HSE06 hybrid DFT gives trigonal CaGaHSn (P3m1, no. 156) a computed band gap of 0.63 eV. rSCAN gives orthorhombic CGe2Si (Pmm2, no. 25) a DOS within ~0.2 eV of EF of 0.139 states/eV per atom. PET-OMat-S (machine-learned potential) gives ilmenite-type MnSnO3 (R-3) (-0.75% uniaxial strain along [1-100]) an E_strained − E_unstrained of 0.422 meV/atom and a longitudinal stress in uniaxial tension (+) or compression (−) of -1.378 GPa. GGA-PBE gives tetragonal HfNbO8Zr2 (I-4, no. 82) (-2% [001] uniaxial strain) a cell length a of 5.113 Å, a c of 10.28 Å, a theoretical density of 7.194 g/cm3, an average nearest-neighbour interatomic distance of 2.040 Å, a shortest Nb–neighbor distance in the first coordination shell of 1.983 Å and a distance from niobium to the furthest atom in its first coordination sphere of 1.983 Å. optB86b-vdW predicts that NaLiSe2 (P63/mmc) has a CBM effective mass of 0.29 m0. GGA-PBE gives HfZr3O8 (I-42m) (+0.5% uniaxial strain along [001]) a CBM effective mass of 0.86 m0. MACE-MPA-0 (machine-learned potential) predicts that hexagonal CuTa (P-6m2, no. 187) has a softest optical mode frequency at q = 0 (negative if unstable) of 69.41 cm-1. MACE-MPA-0 (machine-learned potential) gives monoclinic IrPdSi4Ti2 (Pm, no. 6) (under biaxial strain of +1.5% in the (001) plane) an E_strained − E_unstrained of 3.173 meV/atom and a ⟨σ∥⟩ (tension positive) of 2.378 GPa. HSEsol predicts that a 2D form of CaCl4Hg has a computed minimum direct band gap of 3.978 eV. GGA-PBEsol gives tetragonal O2PbSeZr (P4/mmm, no. 123) (under an applied pressure of 20 GPa) (remark: doubtful: the cells may differ in a second way, such as a distortion that only some of them made, so their differences needn't come from the stated change) a computed band gap of 0.82 eV. optB88-vdW predicts that hexagonal As2Cl2TaW (P-6m2, no. 187) (under an applied pressure of 2 GPa) has a DOS within ~0.2 eV of EF of 0.520 states/eV per atom. DFT-LDA gives β-silicon nitride (P63/m, no. 176) a softest optical mode frequency at q = 0 (negative if unstable) of 176.1 cm-1. r2SCAN meta-GGA predicts that trigonal AlCu2O4Sc (P-3m1, no. 164) (remark: without LO-TO splitting) has a maximum zone-center phonon frequency (no LO-TO splitting) of 771 cm-1. PET-OMat-S (machine-learned potential) predicts that tetragonal Cr3N4Ta3 (P4mm, no. 99) has a VRH shear modulus G of 138.7 GPa, a Hill-averaged Young's modulus of 357.6 GPa, an elastic constant C11 of 509.2 GPa, an elastic constant C12 of 249.3 GPa, an elastic constant C13 of 146.6 GPa and an elastic constant C33 of 464.3 GPa. GW (G0W0 from PBE) gives trigonal ordered Al0.5In0.5N (P3m1, no. 156) (in the AlGaN2 lattice) a computed band gap of 2.71 eV. Experiment gives Al0.5In0.5N (alloy, wurtzite, P63mc) an optical gap of 2.56 eV (film, sputtered on sapphire, degenerate n-type 10^20-10^21 cm-3, Burstein-Moss shifted). DFT-LDA predicts that a 2D form of Hf2S3Se5V2 (in the Hf2Sn2S3Se5 lattice) has an electron work function of 5.96 eV.